| compound | theory | closest Ru(ads)–Al(surf) contact [Å] | shortest Ru(adsorbate)–Ru(surface) bond length [Å] | d_Ru–C of the adsorbed species [Å] | d_C–O of the adsorbed species [Å] |
|---|---|---|---|---|---|
| Ru(CO) adsorbed on Al-terminated RuAl(100) | rev-vdW-DF2 | 2.47 | 2.94 | 1.90 | 1.16 |